[HISS] O-site N near the a-Al2O3/a-InGa3Zn2O8 interface, 1.2 Å from interface 1 in a-Al2O3, coordinated by 2 Al and 1 Ga (remark: one site in one model; a metastable level in HSE06; includes a wider rearrangement of the stack; not converged with the cell's size; an unsure charge correction; the same calculation in HSE06 missed its lab check): transition level above valence band of amorphous InGa3Zn2O8 (+4/+3) = 2.21 eV
[TASK] O-site N near the a-HfO2/a-InGa3Zn2O8 interface, a-InGa3Zn2O8 side of interface 1, d = 2.3 Å (remark: one site in one model; includes a wider rearrangement of the stack; the same calculation in HSE06 missed its lab check): transition level above valence band of amorphous InGa3Zn2O8 (+1/0) = 1.17 eV, transition level above valence band of amorphous InGa3Zn2O8 (0/-1) = 1.33 eV